First-principles data

Compound, Space group, Case, Theory, Remark, Result
WN, P63/mmc, "Nb substituting for W (site 2 of 2), 1 in 16", PBEsol, "doubtful: the average over energy may be far from the value at the Fermi level itself, and can even change the other way", density of states within about 0.4 eV of the Fermi level 0.343 states/eV per atom
C15 YIr2, Fd-3m, "Zr substituting for Y, 1 in 8", r2SCAN, -, density of states within about 0.4 eV of the Fermi level 0.706 states/eV per atom
tetragonal ScVSi2S2, P4mm, "substitutional indium on the silicon site, 1 out of 8", PBE, -, density of states within about 0.4 eV of the Fermi level 0.470 states/eV per atom; spin polarisation near the Fermi level 12.18 %; largest spin moment on one atom 0.345 μB
C15b Be5Au, -, -, PBEsol, -, density of states within about 0.4 eV of the Fermi level 0.151 states/eV per atom
orthorhombic ordered Ta0.25Nb0.75Al3, Pmmm, "substitutional germanium on the aluminum site (site 6 of 6), 4.17% Ge-doped", PBE, -, density of states within about 0.4 eV of the Fermi level 0.187 states/eV per atom
TaMo, R-3m, "neutral Mo-on-Ta antisite (next to 2 Mo and 6 Ta), 32-atom cell", PBEsol, -, density of states within about 0.4 eV of the Fermi level 0.691 states/eV per atom
Ta2AgAl5, P4/mmm, -, revPBE, -, density of states within about 0.4 eV of the Fermi level 0.518 states/eV per atom
orthorhombic Ga2Al2N3P, Pmm2, "neutral aluminum monovacancy (next to 2 N), supercell of 32 atoms", PBE, -, density of states within about 0.4 eV of the Fermi level 0.125 states/eV per atom